Computed values

When the (Ta_Hf + Sr_Hf) complex in monoclinic HfO₂ in P2₁/c, monoclinic (charge 0, spin 1/2, about C1 symmetry, nucleus: Sr with 7 O at 2.32 to 2.47 Å, part of the defect, 2.37 Å from the atom with the most spin) is calculated with HSE06 (remark: the isotropic part lacks core polarization), the ⁸⁷Sr A-tensor principal component with the smallest absolute value is -11.2 MHz, the principal HFCC A(⁸⁷Sr), intermediate in magnitude is -11.2 MHz and the largest-magnitude principal value of the ⁸⁷Sr hyperfine tensor is -27.5 MHz.
When C on O's site next to Sr on Hf's site in HfZrO4 in Pc (polar orthorhombic phase, Hf and Zr in alternate (001) planes, charge -1, spin 1/2, on the O site with 2 Hf and 1 Zr at a mean 2.11 Å, about C1 symmetry, nucleus: Sr with 7 O at 2.36 to 3.06 Å and 1 C at 2.61 Å, part of the defect, 2.61 Å from the atom with the most spin) is calculated with HSE06 (remark: the isotropic part lacks core polarization), the ⁸⁷Sr A-tensor principal component with the smallest absolute value is 2.19 MHz, the principal HFCC A(⁸⁷Sr), intermediate in magnitude is 3.95 MHz and the largest-magnitude principal value of the ⁸⁷Sr hyperfine tensor is 4.71 MHz.
We ran HSE06 on the (F_O + Al_Ti) complex in antiferrodistortive SrTiO₃ (charge +1, spin 1/2, on the O site with 4 Sr and 2 Ti at a mean 2.49 Å, about C1 symmetry, nucleus: Sr with 11 O at 2.68 to 2.82 Å and 1 F at 2.94 Å, 2.72 Å from the atom with the most spin) (remark: some of the distortion may be the host's own; the isotropic part lacks core polarization) and found that its ⁸⁷Sr A-tensor principal component with the smallest absolute value is 4.89 MHz, its principal HFCC A(⁸⁷Sr), intermediate in magnitude is 5.42 MHz and its largest-magnitude principal value of the ⁸⁷Sr hyperfine tensor is 6.28 MHz.